First-principles data

## Hf₂ZrTiGe₄O₁₆ (space group #25)
DFT (PBEsol) results
energy relative to the composition-weighted average of HfTiGe₂O₈ and HfZrGe₂O₈ in their Imm2 forms: 5.121 meV/atom
directionally averaged hole effective mass (harmonic mean): 1.716 m_0